PET-MAD-S 1.6 (machine-learned potential) predicts that ScAlF6 (Fm-3m) has a lowest optical-branch frequency at the BZ center (negative for an imaginary mode) of -38.07 cm^-1.

r2SCAN predicts that Sr3GaO (Pm-3m) has a lowest optical-branch frequency at the BZ center (negative for an imaginary mode) of 74.94 cm^-1.